Computed values

At the DFT (r2SCAN) level, Al$_{10}$Cr$_{2}$Mg [No. 63] shows an electron occupation of the 3d subshell per chromium atom of 5.4, a centroid of the occupied Cr 3d PDOS (E$_{F}$ = 0) of -2.08 eV, an electron occupation of the 3p subshell per aluminum atom of 2.2 and a centroid of the occupied Al 3p PDOS (E$_{F}$ = 0) of -3.93 eV.
According to DFT (r2SCAN), GaScO$_{3}$ [No. 15] has an electron occupation of the 2p subshell per oxygen atom of 5.0 and a band center ε_2p − E$_{VBM}$ of occupied O states of -2.22 eV.
According to DFT (r2SCAN), Ni$_{13}$Y$_{4}$C$_{4}$ [No. 65] has an electron occupation of the 4d subshell per yttrium atom of 2.2, a centroid of the occupied Y 4d PDOS (E$_{F}$ = 0) of -2.86 eV, an electron occupation of the 3d subshell per nickel atom of 8.8, a centroid of the occupied Ni 3d PDOS (E$_{F}$ = 0) of -2.16 eV, an electron occupation of the 2p subshell per carbon atom of 3.5 and a centroid of the occupied C 2p PDOS (E$_{F}$ = 0) of -5.58 eV.
At the DFT (r2SCAN) level, Cu$_{2}$SrGeS$_{4}$ [No. 121] shows an electron occupation of the 3d subshell per copper atom of 9.8, a band center ε_3d − E$_{VBM}$ of occupied Cu states of -1.95 eV, an electron occupation of the 4s subshell per germanium atom of 1.2, a band center ε_4s − E$_{VBM}$ of occupied Ge states of -11.25 eV, an electron occupation of the 4p subshell per germanium atom of 2.2 and an electron occupation of the 3p subshell per sulfur atom of 4.9.